| Crystal | Method | Bader charge on the adsorbate (net) [e] | ΔΦ_ads at an area of 1.0 nm² per adsorbate [eV] | Highest adsorbate normal-mode frequency (harmonic approximation) [cm-1] |
|---|---|---|---|---|
| Ni(CH3NC(CH3)NCH2) adsorbed at the (100) face of NiAl with Al termination | rev-vdW-DF2 | -3.07 | -0.73 | 3053 |